With HSE06 on r²SCAN geometries, we obtain for an O atom (bonded to 1 In and 2 Ga; 3.63 Å from the defect) at interstitial H (charge -1; as a hydroxyl; nearest metals In at 2.6 Å, Ga at 2.6 Å, Ga at 3.1 Å, In at 3.3 Å and Ga at 3.4 Å) in amorphous InGaZnO4 of low density (5.53 g/cm³) (remark: such values missed their lab check; a learned potential made the glass; metals trap two of the electrons, and in HSE06 such forms are almost never as stable as charge +1) a quadrupole coupling C_Q of ¹⁷O of 5.25 MHz.